Simulation summary

At the r²SCAN+rVV10 level, the band of the antisymmetric deformation of CH3 bonded to N (8 modes per cell) at the reacting site after the step O-SiMe3* + ZrCp(NMe2)3 → O-Zr(C5H5)(NMe2)2* + SiMe3(NMe2) (earlier: SiMe3(NMe2) binds at O-H and loses NMe2 as HNMe2) on low-cristobalite SiO2(101) (single-silanol coverage: 4.9 nm⁻²) (cell area 1.6 nm²) (remark: such values missed their lab check in r2SCAN+rVV10; the product may have lower forms) shows a minimum harmonic wavenumber among the band's modes of 1433 1/cm and a harmonic wavenumber of the highest mode in the band of 1519 1/cm.

According to r²SCAN+rVV10, the band of the rock of NH2 bonded to two Hf (3 modes per cell) at the reacting site before the step N-H* + HfCl4 → N-HfCl3* + HCl on aminated m-HfO2(001) carrying 3.8 μ2-NH2 and 3.8 μ2-OH per nm² (cell area 1.1 nm²) (remark: such values missed their lab check in r2SCAN+rVV10) has a minimum harmonic wavenumber among the band's modes of 581 1/cm and a harmonic wavenumber of the highest mode in the band of 586 1/cm.